Computed values

formula  symmetry  functional  compression modulus [GPa]
Y₃Sc₃FeP₂  Amm2, no. 38  PET-OMat-S (machine-learned potential)  68
AlFe₂Co₃  P3̄m1, no. 164  EAM (force field)  163